Crystal & Space group & Case & Theory & Remark & Result \\
\hline
KRbO2 & Imm2 & - & r²SCAN & - & lowest optical phonon at the zone centre (negative if imaginary) 115.2 cm⁻¹; mean lattice thermal conductivity at 300 K 2.415 W/(m K); mean lattice thermal conductivity at 300 K with a single isotope of each element 2.418 W/(m K) \\
Ca$_{2}$SiSe$_{2}$S$_{2}$ & Cc, no. 9 & - & EV93 & - & mean electron mass 0.68 m_e \\
GaScAl$_{2}$N$_{4}$ & Cm, no. 8 & - & GGA-PBEsol & - & static permittivity 32 \\
Ta$_{2}$CoAl$_{3}$ & R$\bar{3}$m, no. 166 & P = 5 GPa & LDA & - & volume 14 Å³/atom \\
VGaF$_{6}$ & R$\bar{3}$, no. 148 & ε$_{biax}$ = +2.25% in the (0001) plane & GGA-PBEsol & without LO-TO splitting & top optical phonon 632 cm-1 \\
BaAl2S4 & I422 & - & PBEsol+SOC & - & elastic constant C33 107.3 GPa; elastic constant C44 21.26 GPa; Poisson's ratio (Hill average) 0.257; longitudinal speed of sound in a polycrystal 4.587 km/s; transverse speed of sound in a polycrystal 2.623 km/s; elastic Debye temperature 297.9 K \\
CaMn2O8 & P-3m1 & - & optB86b-vdW+U & - & volume 14 Å³/atom \\
ScPtCo$_{4}$ & F$\bar{4}$3m, no. 216 & - & SevenNet-l3i5 (machine-learned potential) & - & bulk modulus 169 GPa \\